compound; space group; system; method; remark; result
KBrF4; I4/mcm; Ba replacing K, 1-in-4 replacement; PBEsol+D3(BJ); -; ΔE_sub -2.57 eV
lanthanum selenide LaSe2; C2/m; I replacing Se (4-fold site), 1-in-20 replacement; DFT (PBEsol); -; "lattice parameter a 7.134 Å; unit-cell edge length b 13.88 Å; cell parameter along the c axis 4.273 Å; mean dopant–neighbour distance over the 4 closest atoms 3.188 Å; ΔV/V (per-atom volumes) -0.295 %"
Mo3Si5C8; R3m; -; DFT-LDA; doubtful: it includes the strain energy of another functional's geometry; formation energy per atom 0.16 eV atom⁻¹
francium scandium silver chloride Fr2ScAgCl6; Fm-3m; (110) surface, thickness t = 11.0 Å; HISS+SOC; -; ionization energy 8.18 eV
Ti-Co-Ni-Pd compound Ti6CoNi2Pd3; Cmmm; -; optB86b-vdW; doubtful: it includes the strain energy of another functional's geometry; formation energy per atom -0.46 eV atom⁻¹
Mn-Fe-Co-Ni compound Mn3Fe4Co2Ni; Pmmm; (110) surface, thickness t = 8.0 Å; DFT (PBEsol); doubtful; net magnetic moment μ 0.75 μB per atom
NiCo3B2; Fmm2; -; DFT (PBEsol); -; "DOS near E_F (about ±0.4 eV) 1.099 states/eV per atom; near-E_F spin polarization -40.47 %; largest local spin magnetic moment μ_spin 0.767 Bohr magnetons"
CdHg3Te4; P-4m2; In substituting for Hg (site 2 of 2), 1 in 12; DFT-LDA; doubtful: it includes the strain energy of another functional's geometry; ΔE_sub 0.18 eV
LaMnSbO6; P312; neutral native O interstitial, relative to the pure elements, supercell of 27 atoms; HSE06 hybrid DFT; doubtful: it includes the strain energy of another functional's geometry; ΔE_f 1.69 eV
HgZn4STe4; Imm2; (100) surface, thickness t = 6.4 Å; r2SCAN meta-GGA; -; γ_surf 0.32 J/m^2
Sn2SiGe3; I-4m2; (100) surface, H-capped slab of thickness 4.2 Å; PET-OMat-S (machine-learned potential); -; excess energy per unit surface area vs. the bulk and free H2 molecules 0.249 J/m^2
YbZnSn; -; (11-20) film, about 9 Å thick, with Pb for the outermost Sn; DFT (PBEsol); -; workfunction 3.85 eV